Q: What does GGA-PBEsol give for Ba3S2Se (space group P-3m1)?
A: The effective mass of electrons is 0.42 m₀.

Task: estimate the GGA-PBEsol result for HfZrPtN (space group P-6m2).
Answer: bulk elastic modulus 204 GPa

Task: estimate the r²SCAN result for WCu4 (space group R-3m).
Answer: E_f 0.23 eV per atom

Task: estimate the r²SCAN result for Mg2LaPtGa (space group I4mm).
Answer: density of states N(E) averaged over approximately EF ± 0.2 eV 0.640 states/eV per atom, free-carrier plasma energy averaged over all directions 4.994 eV, bare in-plane plasma frequency ωp,ab 5.227 eV, intraband plasma energy for polarisation parallel to the c axis 4.491 eV, direction-averaged resistivity scaling figure of merit (ρ0λ) 12.01 10⁻¹⁶ Ω m² and (ρλ)_ab 10.49 10⁻¹⁶ Ω m²